According to hybrid DFT (HSE06), KBBr3 (space group P21/c) has a calculated bandgap energy of 5.55 eV.